Relaxed structures from a DFT study of the etch step (*N)(*O)2Si(NH2) + HF(g) + H2O(g) → (*N)(*O)SiF(NH2) + *OH + H2O(g) (HF breaking the Si-O back bond, with H2O as the proton's relay) on amorphous Si2N2O with 1.7 NH2, 3.4 OH and 3.4 NH per nm²

They can include metastable forms, forms that only their symmetry keeps from distorting, and reference structures, such as a clean host or a free molecule. Many lattices were held, and may come from another functional. Learned potentials proposed many of the starting structures, and made any amorphous part.

A slab (1 F, 25 H, 38 N, 18 O and 35 Si atoms), relaxed in r2SCAN+rVV10 with the first 43 atoms held:
117
Lattice="10.922 0 0 0.0679 10.7905 0 0 0 27.5" pbc="T T F"
H 0.708 9.594 6
H 10.115 7.177 6.79
N 0.896 10.101 6.853
H 7.609 5.787 6.981
H 4.85 7.588 7.139
H 3.106 3.447 7.18
H 0.412 4.178 7.151
H 6.426 8.573 7.28
H 3.903 5.499 7.486
H 7.761 3.693 7.649
O 9.733 1.228 7.785
H 4.053 0.94 7.923
N 7.094 8.241 7.956
Si 10.594 10.637 7.956
N 2.712 3.195 8.079
Si 4.576 6.609 8.206
Si 7.427 6.565 8.23
Si 10.137 7.73 8.165
N 9.49 9.339 8.226
N 7.232 0.273 8.261
Si 1.631 9.395 8.302
H 3.095 9.39 8.338
N 7.762 3.069 8.437
Si 1.142 3.917 8.402
H 6.286 0.528 8.525
Si 8.35 1.501 8.583
N 0.922 7.84 8.628
Si 3.59 1.934 8.909
Si 7.85 9.495 8.861
N 6.018 6.035 9.082
N 8.939 6.819 9.06
N 0.775 10.541 9.269
N 3.588 7.161 9.469
O 0.424 2.97 9.571
N 1.164 5.246 9.554
Si 1.85 6.815 9.665
O 4.874 2.335 9.835
O 2.588 1.441 10.069
Si 8.107 3.356 10.133
N 8.503 1.684 10.305
N 9.365 4.446 10.44
Si 9.002 6.091 10.548
Si 0.161 4.258 10.594
Si 1.463 0.436 10.606
N 7.645 9.657 10.605
Si 6.161 5.458 10.73
N 6.68 3.82 10.958
Si 7.76 0.535 11.242
Si 3.832 7.152 11.186
Si 5.56 2.558 11.309
O 10.342 6.605 11.283
N 2.103 7.249 11.346
O 2.465 10.029 11.255
N 7.519 6.312 11.385
O 4.78 5.852 11.492
N 0.44 1.036 11.886
N 6.272 1.1 11.973
N 0.145 9.113 12.044
O 4.402 8.346 12.132
Si 1.814 8.78 12.055
N 0.441 4.015 12.315
Si 7.957 9.222 12.314
O 4.642 3.274 12.42
Si 10.44 7.647 12.535
N 8.792 10.741 12.519
Si 10.458 10.608 12.654
Si 0.839 2.412 12.875
Si 8.024 6.448 13.015
N 8.844 7.941 12.952
Si 5.892 0.169 13.436
N 2.443 2.207 13.366
N 6.628 9.335 13.407
Si 3.988 8.959 13.642
Si 3.727 3.282 13.732
Si 10.79 5.09 13.683
N 9.045 5.209 13.715
N 0.396 6.753 13.678
N 2.313 8.678 13.707
N 4.274 10.669 13.719
O 3.262 4.749 14.216
O 10.864 2.131 14.251
H 7.23 2.981 14.343
N 6.928 6.492 14.304
O 10.647 10.437 14.288
Si 3.14 1.04 14.448
O 6.8 3.82 14.556
O 6.534 0.966 14.745
Si 6.453 8.113 14.706
Si 1.388 7.67 14.767
Si 7.779 5.072 14.92
N 4.78 8.2 14.934
N 4.231 2.284 15.065
N 0.628 4.569 15.13
Si 0.237 0.843 15.22
H 4.255 7.457 15.395
N 1.898 0.584 15.517
H 0.345 3.67 15.492
Si 2.256 5 15.508
H 10.793 9.09 15.467
N 2.357 6.678 15.78
Si 5.537 1.576 15.892
O 0.493 8.471 15.878
O 7.281 8.606 16.036
H 2.174 10.678 16.224
N 8.295 5.112 16.527
H 7.81 7.928 16.468
H 9.43 0.783 16.617
O 10.379 0.938 16.634
H 3.274 3.387 16.568
H 9.262 5.325 16.731
O 2.742 4.163 16.811
H 2.231 6.936 16.754
H 5.457 10.178 16.774
N 4.955 0.299 16.852
F 6.307 2.589 16.851
H 7.893 4.475 17.199
H 4.65 0.473 17.798

A slab (1 F, 25 H, 38 N, 18 O and 35 Si atoms), relaxed in r2SCAN+rVV10 with the first 43 atoms held:
117
Lattice="10.922 0 0 0.0679 10.7905 0 0 0 27.5" pbc="T T F"
H 0.708 9.594 6
H 10.115 7.177 6.79
N 0.896 10.101 6.853
H 7.609 5.787 6.981
H 4.85 7.588 7.139
H 3.106 3.447 7.18
H 0.412 4.178 7.151
H 6.426 8.573 7.28
H 3.903 5.499 7.486
H 7.761 3.693 7.649
O 9.733 1.228 7.785
H 4.053 0.94 7.923
N 7.094 8.241 7.956
Si 10.594 10.637 7.956
N 2.712 3.195 8.079
Si 4.576 6.609 8.206
Si 7.427 6.565 8.23
Si 10.137 7.73 8.165
N 9.49 9.339 8.226
N 7.232 0.273 8.261
Si 1.631 9.395 8.302
H 3.095 9.39 8.338
N 7.762 3.069 8.437
Si 1.142 3.917 8.402
H 6.286 0.528 8.525
Si 8.35 1.501 8.583
N 0.922 7.84 8.628
Si 3.59 1.934 8.909
Si 7.85 9.495 8.861
N 6.018 6.035 9.082
N 8.939 6.819 9.06
N 0.775 10.541 9.269
N 3.588 7.161 9.469
O 0.424 2.97 9.571
N 1.164 5.246 9.554
Si 1.85 6.815 9.665
O 4.874 2.335 9.835
O 2.588 1.441 10.069
Si 8.107 3.356 10.133
N 8.503 1.684 10.305
N 9.365 4.446 10.44
Si 9.002 6.091 10.548
Si 0.161 4.258 10.594
Si 1.459 0.439 10.609
N 7.648 9.662 10.605
Si 6.159 5.466 10.726
N 6.684 3.83 10.955
Si 3.831 7.182 11.186
Si 7.768 0.541 11.262
Si 5.554 2.577 11.302
O 10.342 6.605 11.282
N 2.101 7.255 11.346
O 2.453 10.033 11.266
N 7.519 6.312 11.38
O 4.8 5.903 11.504
N 0.447 1.042 11.897
N 6.266 1.12 11.981
O 4.373 8.388 12.132
Si 1.809 8.781 12.066
N 0.138 9.11 12.075
O 4.588 3.395 12.309
N 0.441 4.008 12.319
Si 7.961 9.195 12.301
Si 10.428 7.64 12.543
N 8.804 10.712 12.529
Si 10.472 10.615 12.686
Si 0.872 2.409 12.882
Si 7.997 6.409 13.018
N 8.828 7.906 12.963
Si 5.934 0.153 13.431
N 2.49 2.218 13.356
N 6.609 9.284 13.363
Si 3.695 3.379 13.638
Si 10.751 5.074 13.677
N 8.993 5.155 13.72
N 0.375 6.737 13.68
N 2.307 8.681 13.72
Si 3.981 8.981 13.658
N 4.33 10.684 13.774
O 3.176 4.797 14.213
O 0.03 2.144 14.284
N 6.884 6.437 14.298
O 10.736 10.48 14.316
Si 3.302 1.14 14.464
O 6.76 0.87 14.656
Si 6.439 8.085 14.674
Si 1.371 7.666 14.766
N 4.443 2.432 14.885
N 4.772 8.186 14.932
O 6.894 3.74 15.042
Si 7.803 5.094 15.008
Si 0.385 0.87 15.246
N 0.532 4.588 15.151
H 7.05 0.243 15.331
H 4.226 7.459 15.391
N 2.063 0.656 15.536
H 0.259 3.691 15.524
Si 2.157 4.993 15.526
H 10.8 9.121 15.458
N 2.325 6.675 15.797
Si 5.713 2.975 15.874
O 0.461 8.463 15.868
O 7.337 8.595 15.952
H 2.334 10.764 16.259
H 7.868 7.912 16.383
N 8.456 5.447 16.541
H 9.446 5.667 16.565
H 9.608 0.856 16.689
O 10.566 0.945 16.683
O 2.491 4.098 16.818
H 5.223 5.142 16.78
H 2.123 6.923 16.762
F 6.25 1.893 16.919
H 3.459 4.028 17.041
N 5.154 4.163 17.033
H 8.206 4.883 17.34
H 5.502 4.041 17.975

A slab (1 F, 27 H, 38 N, 19 O and 35 Si atoms), relaxed in r2SCAN+rVV10 with the first 43 atoms held:
120
Lattice="10.922 0 0 0.0679 10.7905 0 0 0 27.5" pbc="T T F"
H 0.708 9.594 6
H 10.115 7.177 6.79
N 0.896 10.101 6.853
H 7.609 5.787 6.981
H 4.85 7.588 7.139
H 3.106 3.447 7.18
H 0.412 4.178 7.151
H 6.426 8.573 7.28
H 3.903 5.499 7.486
H 7.761 3.693 7.649
O 9.733 1.228 7.785
H 4.053 0.94 7.923
N 7.094 8.241 7.956
Si 10.594 10.637 7.956
N 2.712 3.195 8.079
Si 4.576 6.609 8.206
Si 7.427 6.565 8.23
Si 10.137 7.73 8.165
N 9.49 9.339 8.226
N 7.232 0.273 8.261
Si 1.631 9.395 8.302
H 3.095 9.39 8.338
N 7.762 3.069 8.437
Si 1.142 3.917 8.402
H 6.286 0.528 8.525
Si 8.35 1.501 8.583
N 0.922 7.84 8.628
Si 3.59 1.934 8.909
Si 7.85 9.495 8.861
N 6.018 6.035 9.082
N 8.939 6.819 9.06
N 0.775 10.541 9.269
N 3.588 7.161 9.469
O 0.424 2.97 9.571
N 1.164 5.246 9.554
Si 1.85 6.815 9.665
O 4.874 2.335 9.835
O 2.588 1.441 10.069
Si 8.107 3.356 10.133
N 8.503 1.684 10.305
N 9.365 4.446 10.44
Si 9.002 6.091 10.548
Si 0.161 4.258 10.594
Si 1.452 0.445 10.609
N 7.653 9.657 10.618
Si 6.16 5.465 10.727
N 6.687 3.828 10.956
Si 3.833 7.181 11.188
Si 7.767 0.537 11.257
Si 5.558 2.575 11.291
O 10.333 6.61 11.292
N 2.101 7.261 11.346
O 2.443 10.037 11.269
N 7.524 6.306 11.379
O 4.797 5.897 11.497
N 0.423 1.043 11.886
N 6.263 1.112 11.967
O 4.397 8.376 12.141
Si 1.794 8.784 12.064
N 0.122 9.109 12.081
O 4.584 3.394 12.283
N 0.415 4.023 12.326
Si 7.963 9.209 12.332
N 8.792 10.731 12.545
Si 10.418 7.638 12.559
Si 10.464 10.619 12.694
Si 0.826 2.419 12.871
Si 7.995 6.4 13.019
N 8.816 7.904 12.982
N 2.451 2.24 13.297
Si 5.918 0.172 13.437
N 6.644 9.331 13.446
Si 3.664 3.394 13.591
Si 10.759 5.074 13.723
N 0.367 6.741 13.701
N 2.302 8.689 13.71
Si 3.975 8.98 13.655
N 4.314 10.684 13.735
N 8.99 5.164 13.778
O 3.178 4.828 14.144
N 6.813 6.405 14.229
O 10.915 2.154 14.275
O 10.719 10.486 14.318
Si 3.246 1.136 14.378
O 6.625 1.02 14.681
Si 6.421 8.051 14.692
N 4.387 2.416 14.812
Si 1.368 7.687 14.772
O 6.854 3.696 14.941
Si 7.713 5.082 14.985
N 4.763 8.217 14.95
N 0.61 4.576 15.175
Si 0.348 0.884 15.258
Si 5.985 2.383 15.329
H 4.218 7.494 15.421
N 2.041 0.668 15.479
H 0.347 3.675 15.55
Si 2.241 5.034 15.506
H 10.794 9.135 15.485
N 2.353 6.713 15.779
H 7.759 0.313 15.9
O 0.476 8.488 15.881
O 7.346 8.332 16.027
H 2.317 10.762 16.187
H 7.781 7.516 16.349
N 8.241 5.491 16.555
O 10.573 0.965 16.692
H 8.018 9.866 16.744
O 8.132 0.036 16.758
H 9.657 0.583 16.779
O 2.723 4.187 16.792
H 9.233 5.437 16.751
H 2.187 6.951 16.753
N 6.038 2.286 17.076
H 3.626 4.355 17.121
H 5.325 1.663 17.448
H 7.682 5.204 17.35
H 6.927 1.959 17.452
H 5.663 3.635 17.466
F 5.338 4.609 17.587

A slab (24 H, 38 N, 18 O and 35 Si atoms), relaxed in r2SCAN+rVV10 with the first 43 atoms held:
115
Lattice="10.922 0 0 0.0679 10.7905 0 0 0 27.5" pbc="T T F"
H 0.708 9.594 6
H 10.115 7.177 6.79
N 0.896 10.101 6.853
H 7.609 5.787 6.981
H 4.85 7.588 7.139
H 3.106 3.447 7.18
H 0.412 4.178 7.151
H 6.426 8.573 7.28
H 3.903 5.499 7.486
H 7.761 3.693 7.649
O 9.733 1.228 7.785
H 4.053 0.94 7.923
N 7.094 8.241 7.956
Si 10.594 10.637 7.956
N 2.712 3.195 8.079
Si 4.576 6.609 8.206
Si 7.427 6.565 8.23
Si 10.137 7.73 8.165
N 9.49 9.339 8.226
N 7.232 0.273 8.261
Si 1.631 9.395 8.302
H 3.095 9.39 8.338
N 7.762 3.069 8.437
Si 1.142 3.917 8.402
H 6.286 0.528 8.525
Si 8.35 1.501 8.583
N 0.922 7.84 8.628
Si 3.59 1.934 8.909
Si 7.85 9.495 8.861
N 6.018 6.035 9.082
N 8.939 6.819 9.06
N 0.775 10.541 9.269
N 3.588 7.161 9.469
O 0.424 2.97 9.571
N 1.164 5.246 9.554
Si 1.85 6.815 9.665
O 4.874 2.335 9.835
O 2.588 1.441 10.069
Si 8.107 3.356 10.133
N 8.503 1.684 10.305
N 9.365 4.446 10.44
Si 9.002 6.091 10.548
Si 0.161 4.258 10.594
Si 1.459 0.44 10.607
N 7.65 9.656 10.613
Si 6.16 5.463 10.726
N 6.685 3.827 10.955
Si 3.834 7.176 11.188
Si 7.761 0.536 11.251
Si 5.565 2.564 11.293
O 10.336 6.603 11.292
N 2.103 7.255 11.348
O 2.451 10.035 11.27
N 7.521 6.308 11.38
O 4.793 5.886 11.496
N 0.431 1.042 11.883
N 6.262 1.103 11.961
O 4.394 8.372 12.143
Si 1.803 8.78 12.065
N 0.131 9.106 12.059
O 4.609 3.357 12.323
N 0.42 4.017 12.324
Si 7.953 9.216 12.329
Si 10.418 7.643 12.549
N 8.796 10.732 12.532
Si 10.463 10.611 12.666
Si 0.832 2.414 12.87
Si 7.991 6.415 13.021
N 8.818 7.914 12.97
N 2.45 2.228 13.33
N 6.635 9.344 13.436
Si 5.926 0.193 13.461
Si 3.675 3.372 13.617
Si 10.746 5.079 13.704
N 0.362 6.747 13.699
N 2.308 8.683 13.715
Si 3.986 8.981 13.66
N 8.985 5.165 13.752
N 4.311 10.691 13.759
O 3.172 4.819 14.118
O 10.907 2.139 14.271
N 6.843 6.437 14.262
O 10.724 10.455 14.291
Si 3.24 1.127 14.42
O 6.603 1.058 14.681
Si 6.443 8.091 14.711
Si 1.373 7.676 14.772
N 4.349 2.425 14.908
O 6.805 3.731 14.933
Si 7.721 5.074 14.977
N 4.772 8.216 14.953
Si 0.328 0.855 15.224
N 0.59 4.579 15.157
Si 5.992 2.393 15.404
H 4.241 7.471 15.402
N 2.01 0.663 15.518
H 0.336 3.67 15.515
Si 2.233 5.013 15.474
H 10.775 9.089 15.495
N 2.343 6.682 15.78
O 0.492 8.48 15.893
O 7.358 8.46 16.015
H 2.276 10.718 16.189
H 7.817 7.694 16.39
H 3.402 3.446 16.494
N 8.327 5.386 16.537
H 9.548 0.637 16.616
O 10.472 0.91 16.644
H 9.329 5.487 16.643
O 2.769 4.142 16.731
H 2.212 6.927 16.757
N 6.107 2.36 17.104
H 7.904 4.977 17.357
H 7.02 2.447 17.529
H 5.564 1.678 17.614
